Calculated properties

Formula & Space group & Case & Method & Remark & Result \\
\hline
rhombohedral KAcSeTe(11$\bar{2}$0) surface & R3m, rhombohedral & 9.3 Å slab & HSE12 & - & electron affinity (EA) 1.97 eV \\
tetragonal Cd$_2$OSe(110) surface & I$\bar{4}$2d, tetragonal & 7.9 Å slab & r2SCAN & - & E$_{vac}$ − E$_{VBM}$ 5.81 eV \\
Pd2Al & Pnma & (100) surface, 5.4 Å film & WC & - & computed electronic band gap 0.00 eV \\
monoclinic LaCoC$_2$ & Cc, monoclinic & - & WC & - & computed electronic band gap 0.00 eV \\
monoclinic Cd$_2$Zn$_4$S$_5$Se & Pm, monoclinic & - & HSE06 & - & computed largest spacing between adjacent energy levels near the Fermi level 2.602 eV; computed energy separation between the highest filled and lowest empty states 2.602 eV \\
Rb3LuP2O8 & P-3m1 & neutral P vacancy, 42-atom cell, from the pure elements & PBEsol & - & formation enthalpy 11.72 eV \\
ScAl2N3 & P3m1 & neutral Al vacancy (site 2 of 4), 48-atom cell, from the pure elements & PBEsol & - & formation enthalpy 8.83 eV \\
Y2Sc2AlN5 & C2/m & (100) surface, 18.8 Å film & HSE06 & - & computed minimum direct band gap 0.549 eV \\
rhombohedral LiCa$_2$AgCl$_6$ & R3, rhombohedral & neutral vacant calcium site (Va$_{\mathrm{Ca}}$) (site 2 of 2), 30 atoms per supercell & PBEsol & - & average nearest-neighbor outward relaxation at the defect site -0.032 Å; maximum displacement of a host atom from its unrelaxed position 1.638 Å \\
tetragonal Pd$_4$NiPt$_4$ & I4/mmm, tetragonal & - & HISS & doubtful & mean atomic volume 14.7 Å^3/atom \\
tetragonal Al$_2$PAs & I$\bar{4}$2d, tetragonal & - & PBEsol & - & orientationally averaged effective hole mass (harmonic average) 0.290 mₑ; Voigt–Reuss–Hill shear modulus 42.54 GPa; Hill-averaged Young's modulus 108.3 GPa; elastic tensor component C$_{11}$ 117.7 GPa; elastic tensor component C$_{12}$ 60.13 GPa \\
Sc2Te & C2/m & (100) surface, 22.5 Å film & HSE12s & - & computed electronic band gap 0.00 eV \\
CoNi2 & P-3m1 & (0001) surface, 6.0 Å film & r2SCAN & doubtful: it includes the strain energy of another functional's geometry & E$_{surf}$ 1.93 J m-2 \\
monoclinic K$_3$Ba$_6$Bi$_2$SbO$_3$ & C2/m, monoclinic & - & HSE06 & - & calculated density 5.432 g/cm³; nearest-neighbor distance averaged over all atoms 2.902 Å; unit cell dimension a 13.10 Å; cell parameter along the b axis 7.656 Å; unit-cell parameter c 9.321 Å; conventional unit-cell parameter β 91.03 degrees \\
rhombohedral La$_2$PbI$_2$ & R$\bar{3}$m, rhombohedral & neutral antisite iodine on the lead sublattice (I$_{\mathrm{Pb}}$), 35 atoms per supercell & BEEF-vdW & - & computed largest spacing between adjacent energy levels near the Fermi level 0.413 eV; computed energy separation between the highest filled and lowest empty states 0.000 eV \\
tetragonal LaIr$_2$Ge$_2$(100) surface & P4/nmm, tetragonal & 6.4 Å slab & r2SCAN & - & vacuum work function 3.91 eV \\
Hg3Zn2Te5 & Imm2 & (100) surface, 8.9 Å film & HSE12s & doubtful: it includes the strain energy of another functional's geometry & E$_{surf}$ 0.18 J m-2 \\
trigonal Ga$_3$Al$_{19}$In$_2$Sb$_{24}$ & P31m, trigonal & close dopant pair & HISS & - & computed largest spacing between adjacent energy levels near the Fermi level 1.291 eV; computed energy separation between the highest filled and lowest empty states 1.291 eV \\
monoclinic CsIn$_5$S$_8$ & C2/m, monoclinic & neutral vacant sulfur site (Va$_{\mathrm{S}}$) (site 4 of 4), 28 atoms per supercell & HSE06 & - & computed largest spacing between adjacent energy levels near the Fermi level 1.906 eV; computed energy separation between the highest filled and lowest empty states 1.906 eV \\
W13Cr3 & Amm2 & Ti substituting for W (site 2 of 7), 1 in 26 & r2SCAN & - & D(E) averaged from about 0.4 eV below to about 0.4 eV above E$_F$ 0.466 states/eV per atom \\
tetragonal Sr$_4$Ru$_2$CoNiSi$_4$ & I$\bar{4}$2m, tetragonal & - & PBEsol & - & D(E) averaged from about 0.4 eV below to about 0.4 eV above E$_F$ 0.582 states/eV per atom; Voigt–Reuss–Hill shear modulus 30.24 GPa; Hill-averaged Young's modulus 71.17 GPa; ω$_{max}$(Γ) of the simulation cell 420.2 cm-1; energy relative to the composition-weighted average of Sr$_2$RuCoSi$_2$ and Sr$_2$RuNiSi$_2$ in their P$\bar{4}$m2 forms -0.924 meV atom⁻¹; isotropic Poisson ratio (VRH) 0.177 \\
rhombohedral Ti$_3$InS$_6$(11$\bar{2}$0) surface & R$\bar{3}$, rhombohedral & 8.7 Å slab & HSE06 & doubtful & D(E) averaged from about 0.2 eV below to about 0.2 eV above E$_F$ 0.205 states/eV per atom \\
tetragonal HfZrTi$_2$N$_4$(110) surface & P4mm, tetragonal & 11.0 Å slab & r2SCAN+rVV10 & - & D(E) averaged from about 0.2 eV below to about 0.2 eV above E$_F$ 0.365 states/eV per atom \\
tetragonal Nb$_3$ZnMgIn & I4/mmm, tetragonal & - & MGGAC & - & D(E) averaged from about 0.4 eV below to about 0.4 eV above E$_F$ 0.434 states/eV per atom \\